* SrPd2(111) grown on ZrIr3(111): r2SCAN+rVV10 work of separation (WoS) 3.14 J/m², shortest film–substrate distance 2.68 Å, ΔΦ (film relative to the substrate) -1.92 eV
* Al0.5Ga0.5Sb/GaAs0.125Sb0.875 on GaSb(001): HSE06+SOC CBO (second layer relative to the first layer) -0.537 eV, VBO (first layer relative to the second layer) -0.209 eV, theoretical bandgap of the first layer 1.184 eV, theoretical bandgap of the second layer 0.438 eV
* W-terminated WC(0001) (tungsten carbide structure)–Co(0001) interface: r2SCAN+rVV10 (remark: this method failed its lab check) interfacial cleavage energy 5.11 J/m², work of adhesion (capped at twice the metal surface energy) 5.10 J/m², Young–Dupré contact angle 0 degrees
* ZrPd3 contact to Si(001): r²SCAN interface energy E_int 0.66 J/m²
* La4O4Se3(010) grown on Rb2CaH4(001): r2SCAN+rVV10 work of separation (WoS) 0.60 J/m², shortest film–substrate distance 2.58 Å, interface dipole Δ 0.10 eV
* BaZrO3(110) grown on LaInO3(001): r2SCAN+rVV10 work of separation (WoS) 2.89 J/m², shortest film–substrate distance 2.11 Å, interface dipole Δ 0.10 eV
* Na(110) grown on WS2(0001): r2SCAN+rVV10 shortest film–substrate distance 2.77 Å, interface dipole Δ -1.41 eV
* V3Co on amorphous ZrO2: r2SCAN with HSE06 band edges (remark: a learned potential made the glass; doubtful) Schottky barrier Φp 3.945 eV
* AlP(110) grown on CrSi2(10-10): r2SCAN+rVV10 shortest film–substrate distance 2.14 Å
* Y3GaO6(110) grown on tetragonal GeO2(100): r2SCAN+rVV10 work of separation (WoS) 1.33 J/m², shortest film–substrate distance 1.88 Å, interface dipole Δ -2.95 eV
* SiTe2(10-10) grown on Cu2CdGeTe4(110): r2SCAN+rVV10 shortest film–substrate distance 2.50 Å, interface dipole Δ -0.42 eV
* TiSi contact to c-BN(001): r²SCAN interface energy E_int 3.16 J/m²
* Ni3Se2(01-12) grown on B(11-20): r2SCAN+rVV10 shortest film–substrate distance 1.98 Å, interface dipole Δ 0.68 eV
* Pm-3m FeCo(110) on F-43m BP(110): r2SCAN+rVV10 (remark: this method failed a lab check: work of separation) work of separation (WoS) 3.13 J/m²
* Ba2ZrS4(110) on KTbS2(0001): r2SCAN+rVV10 with HSE06 band edges (remark: 4f levels left out) VBO (film relative to the substrate) -1.43 eV, CBO (film relative to the substrate) -3.20 eV
* Cu3Sn(001) grown on TiSi2(001) (Cmcm): r2SCAN+rVV10 work of separation (WoS) 2.05 J/m², shortest film–substrate distance 2.33 Å, ΔΦ (film relative to the substrate) 0.02 eV